Computed values

[LDA] monoclinic AgCu4F8 (space group C2/m, no. 12), neutral F vacancy (site 1 of 3), 26-atom simulation cell (remark: doubtful: the average over energy may be far from the value at the Fermi level itself, and can even change the other way): N(E) within ~0.4 eV of EF = 0.520 states/eV per atom, spin polarisation in the vicinity of the Fermi level = -67.62 %
[r2SCAN+SOC] tetragonal AuV8(110) surface (space group I4/mmm, no. 139), d_slab = 18.8 Å: computed Eg = 0.00 eV
[HSE06] orthorhombic ordered Cd0.6Zn0.4S (space group Imm2, no. 44): computed Eg (direct) = 2.408 eV
[r2SCAN] MgRhSb (space group F-43m): lattice parameter a = 6.202 angstrom
[WC] hexagonal BiK2Rb(11-20) surface (space group P-6m2, no. 187), d_slab = 9.3 Å (remark: doubtful: it includes the strain energy of another functional's geometry): specific surface energy = 0.32 J/m²
[r2SCAN] HCrO2 (space group Pc), Mn substituting for Cr, 1 in 12: total magnetic moment per cell = 1 μB, largest atomic spin magnetic moment = 3.421 μB
[MS0] monoclinic Ag2Mg3Sr2 (space group C2/m, no. 12), Au atom occupying a Mg lattice site (next to 4 Ag and 2 Mg), 1 of 12 replaced (remark: doubtful: it includes the strain energy of another functional's geometry): energy of substitution = -0.70 eV
[PET-OMat-S (machine-learned potential)] hexagonal In3Ir2Mg3Pd (space group P-62m, no. 189): lowest zone-center optical phonon frequency (negative if imaginary) = 65.33 cm⁻¹
[optPBE-vdW] AcOCl (space group P4/nmm), (100) surface, 4.2 Å film (remark: doubtful: it includes the strain energy of another functional's geometry): specific surface energy = 0.67 J/m²
[HSE06] monoclinic AlGa5N3Sb3 (space group Cm, no. 8): computed max. energy gap near EF = 0.421 eV, computed HOMO-LUMO gap = 0.421 eV
[PBEsol] trigonal Ni3TiZn2(10-10) surface (space group P-3m1, no. 164), d_slab = 10.6 Å: specific surface energy = 2.18 J/m²
[HISS] InTaO4 (space group Cmmm), (100) surface, 16.9 Å film: electron affinity = 5.70 eV
[HSE06] monoclinic AlAsGa5Sb5 (space group Pm, no. 6), neutral F interstitial defect, 24-atom simulation cell: computed HOMO-LUMO gap = 0.000 eV
[PBEsol] orthorhombic Cu5PdZn6(010) surface (space group Cmmm, no. 65), d_slab = 5.7 Å: specific surface energy = 1.53 J/m²
[PBEsol] monoclinic C3Mg2 (space group P2_1/c, no. 14), F atom occupying a C lattice site (2-fold site), 1 of 18 replaced (remark: doubtful): computed max. energy gap near EF = 0.467 eV
[HSE06] double perovskite CoFeLa2O6(11-20) surface (space group R-3, no. 148), d_slab = 8.2 Å: total magnetic moment per atom = 0.63 Bohr magnetons per atom
[HSE06] cubic Cu2P(111) surface (space group Fm-3m, no. 225), d_slab = 12.5 Å (remark: doubtful: it includes the strain energy of another functional's geometry): specific surface energy = 0.68 J/m²
[r2SCAN] orthorhombic AlGa3La2Pd4 (space group C222, no. 21): lattice parameter c = 10.06 angstrom
[HSE06] rhombohedral ordered Ba0.8Ca0.2Te(11-20) surface (space group R-3m, no. 166), d_slab = 7.2 Å: specific surface energy = 0.57 J/m²
[r2SCAN] tetragonal Al2Ru3Ta(110) surface (space group P4/mmm, no. 123), d_slab = 8.7 Å: average nearest-neighbor distance ⟨dNN⟩ = 2.588 angstrom, extent of the slab's atomic coordinates along the surface normal = 6.593 angstrom, minimum interatomic distance = 2.549 angstrom
[r2SCAN+SOC] monoclinic Al8Mo3 (space group C2/m, no. 12), Ag atom occupying an Al lattice site (site 4 of 4), 1 of 24 replaced: energy of substitution = 2.13 eV
[PBEsol] tetragonal LaMg2Zn4(100) surface (space group I4/mmm, no. 139), d_slab = 6.9 Å: specific surface energy = 1.16 J/m²
[PBEsol] monoclinic Al4As3N (space group C2, no. 5), neutral As vacancy (site 2 of 2), 48-atom simulation cell: average outward relaxation of the first-neighbor shell around the defect = -0.475 angstrom, largest displacement of a host atom = 1.298 angstrom
[MACE-MPA-0 (machine-learned potential)] tetragonal BrCl2CsPb (space group P4/mbm, no. 127): formation energy from the elements = -1.60 eV per atom
[HSE06] cubic Mn2W (space group Fd-3m, no. 227), neutral antisite W on the Mn sublattice, 24-site supercell, μ_W at the W-rich limit (remark: doubtful: it includes the strain energy of another functional's geometry): E_form = 0.69 eV
[PET-OMat-S+D3(BJ) (machine-learned potential)] monoclinic GeH3Rb (space group P2_1/m, no. 11): formation energy from the elements = -0.18 eV per atom
[r2SCAN+rVV10] NbMo4 (space group I4/m), (100) surface, 10.6 Å film: specific surface energy = 3.62 J/m²
[HSE06] orthorhombic KO4Pt2Rb (space group Amm2, no. 38): computed Eg = 0.00 eV
[HISS] monoclinic Pt3S5Se5Ti2 (space group Cm, no. 8), 2D sheet, 1-layer slab: computed Eg (direct) = 1.640 eV
[r2SCAN] monoclinic S8V5 (space group C2/m, no. 12), Mn atom occupying a vanadium lattice site (site 3 of 3), 1 of 10 replaced: lattice parameter a = 11.23 angstrom, unit-cell edge length b = 6.922 angstrom, lattice parameter c = 8.020 angstrom, ⟨d⟩ from the doped site to its 6 NNs = 2.379 angstrom, per-atom volume change ΔV/V0 = 3.979 %
[PBEsol] orthorhombic NbSbZr (space group Fmmm, no. 69): B0 = 139 GPa
[HSE06] hexagonal Ba3O9Ru2Zr (space group P6_3/mmc, no. 194), Ag atom occupying a Ru lattice site, 1 of 4 replaced: N(E) within ~0.4 eV of EF = 0.146 states/eV per atom